{"formula": "orthorhombic FeSN", "sg": "Pmn2₁", "xc": "MACE-MPA-0 (machine-learned potential)", "remark": "doubtful: the cell and its end members may not have kept one structure", "energy of mixing from FeN2 and FeS2 in the Pnnm structure [meV/atom]": 319.1}